DFT results

DFT (r2SCAN) run on K3ScNb2O8 [P-3m1] finished: electron effective mass = 1.05 m_0
DFT (r2SCAN) run on Sc2RbF7 [No. 65] finished: electron effective mass = 2.51 m_0